Within DFT-r2SCAN, substitutional zirconium on the yttrium site in fergusonite YTaO4 (C2/c) (substitution level 1/4) (remark: doubtful: differences from other cells or methods may come from unequal k-meshes, smearings or other settings) is found to have a largest atomic spin magnetic moment of 0.270 μB.
Within DFT-PBEsol, a Heusler Co2MnSi(110) slab (7.9 Å thick) is found to have an average nearest-neighbour interatomic distance of 2.349 Å, a slab thickness between the outermost nuclei of 6.114 Å and a closest atom–atom distance of 2.287 Å.
Within HSE06@PBE, substitutional cesium on the potassium site in potassium aluminum fluoride KAlF4 (I-4m2) (substitution level 1/8) is found to have a calculated width of the largest electronic gap close to EF of 8.632 eV and a calculated HOMO-LUMO energy gap ΔEHL of 8.632 eV.
The (010) surface plane of cobalt tungsten phosphide CoWP (Pnma) (5.6 Å thick) was studied in rev-vdW-DF2, where its electronic density of states near the Fermi level (within about 0.2 eV) equals 0.941 states/eV per atom.